At the HSE06 ΔSCF on r²SCAN geometries level, amorphous InGaZnO4 with a low mass density of 4.75 g cm⁻³ (pristine, quenched model 3) (remark: such values missed their lab check; a learned potential made the glass) shows a change in mean BE(O 1s) − mean BE(In 3d) vs. crystalline In2O3 of 0.09 eV, a change in the mean core-level separation Eb(O 1s) − Eb(Ga 2p) compared with the β-Ga2O3 crystal of -0.29 eV and a change in mean BE(O 1s) − mean BE(Zn 2p) vs. crystalline ZnO of -0.36 eV.
At the RPBE level, the Σ41 (910)[001] symmetric tilt grain boundary in fcc Rh (remark: the same calculation in r2SCAN missed its lab check) shows a grain-boundary energy, γGB of 1.316 J/m2.